DFT results

formula & space group & case & theory & calculated energy gap [eV] \\
\hline
InPtRhSc & I-4m2 & (100) surface, film thickness 12.8 Å & DFT (r2SCAN) & 0.00 \\